K2GeSe3 (P-1): calculated and measured properties

### Density
| source | value | notes |
|---|---|---|
| expt. | 3.48 g/cm³ | triclinic, directly measured density |
| DFT-HSE06 | 3.25 g/cm³ | calculated |
| r²SCAN+rVV10 | 3.49 g/cm³ | calculated |
| HSE06+D3 | 3.65 g/cm³ | calculated |
| DFT-r2SCAN | 3.36 g/cm³ | calculated |